{"formula": "Ag2HgGeSSe3", "sg": "Cm", "case": "(010) facet, 12.4 Å film", "xc": "DFT-PBEsol", "specific surface energy [J m⁻²]": 0.3}
{"formula": "TiRh2Al", "sg": "I4/mmm", "case": "(100) surface, 8.2 Å film", "xc": "DFT-HSE06", "remark": "doubtful: it includes the strain energy of another functional's geometry", "specific surface energy [J m⁻²]": 2.5}
{"formula": "calcium nickel oxide (Ca2Ni3O8)", "sg": "C2/m", "case": "(110) facet, 15.0 Å film", "xc": "DFT-PBEsol", "specific surface energy [J m⁻²]": 1.1}
{"formula": "KAsSeO6", "sg": "P312", "case": "(11-20) surface, 7.3 Å film", "xc": "DFT-PBEsol", "specific surface energy [J m⁻²]": 0.6}